DFT results

orthorhombic Sr$_3$H$_3$I$_2$Br [Pmm2, orthorhombic] by HSE06 -> calculated smallest valence-to-conduction band separation at the same k-point 4.33 eV